DFT results

Cd3Zn2S3Te2 (I-4m2, no. 119) by DFT (PBEsol) → average electron effective mass 0.09 m0
RaAgSF (P4/nmm, no. 129) by r2SCAN meta-GGA → average electron effective mass 0.31 m0
Ba2AuP (R-3m, no. 166) by r2SCAN+D3(BJ) → average electron effective mass 0.35 m0
Al4ZrSiO10 (Amm2, no. 38) by MN15-L → average electron effective mass 0.62 m0
Sn4GeSSe9 (Cm) by optPBE-vdW (remark: doubtful) → average electron effective mass 0.39 m0
KRb3Al4As4O2 (P1, no. 1) by DFT (PBEsol) → average electron effective mass 0.21 m0
RbSc5Te8 (C2/m) by SOGGA (remark: doubtful: the gap is so narrow that the bands may be inverted) → average electron effective mass 0.50 m0
ordered Ba0.5Sr0.5Te (R3m, no. 160) by DFT-LDA → average electron effective mass 0.49 m0
CsLiCu2Br4 (I222) by BLYP → average electron effective mass 0.61 m0
TlIn2WO3F3 (R3, no. 146) by DFT (PBEsol) → average electron effective mass 0.55 m0
Rb2NiSb2 (Cmcm, no. 63) by HSE06 hybrid DFT → average electron effective mass 0.28 m0
ordered HfS1.2Se0.8 (C2/m, no. 12), 2D sheet, 2 layers by rVV10 (remark: doubtful) → average electron effective mass 0.53 m0
HfSnS3Se (Imm2, no. 44) by HSE12s → average electron effective mass 0.20 m0
Rb2HgGeSe4 (I-42m) by r2SCAN+D3(BJ)+SOC → average electron effective mass 0.48 m0
In5ScN6 (Pmm2, no. 25) by r2SCAN meta-GGA → average electron effective mass 0.12 m0
KInP (P-1) by HSE06 hybrid DFT (remark: doubtful) → average electron effective mass 0.38 m0